Within DFT (PBEsol), trigonal AsBiCaMg2 (P3m1, #156) (remark: doubtful) is found to have a low-frequency dielectric constant of 18.7.